tetragonal Pt3RuCa2Si4 (P-4m2) by DFT-HSE06 → DOS near EF (about ±0.4 eV) 0.293 states/eV per atom
tetragonal AgLa5Mg4 (P4/mmm), In dopant on an Ag site, 1 of 4 replaced by r2SCAN+D3(BJ)-ATM → DOS near EF (about ±0.4 eV) 1.007 states/eV per atom
ScPt6Zn (P4/mmm), Ga substituting for Zn, 1 in 4 by r2SCAN+SOC → DOS near EF (about ±0.4 eV) 0.630 states/eV per atom
VIrRhCo (P2/m) by DFT-r2SCAN → DOS near EF (about ±0.4 eV) 0.692 states/eV per atom, GH 183.6 GPa, isotropic Young's modulus in the Voigt–Reuss–Hill (VRH) scheme 456.8 GPa, νH 0.244, polycrystalline P-wave velocity 6.391 km/s, shear sound speed (polycrystalline) 3.717 km/s